DFT results

Formula	Space group	Functional	Remark	Alloy formation enthalpy from the Cm parent compounds ScGe2SbSe5 and ScGe2SbS5 [meV per atom]
Ge2 S4 Sb1 Sc1 Se1	Cm	HSE06 hybrid DFT	doubtful: the cell and its end members may not have kept one structure	5.221
Ge2 S1 Sb1 Sc1 Se4	Cm	r2SCAN meta-GGA	doubtful: the cell and its end members may not have kept one structure	-1.377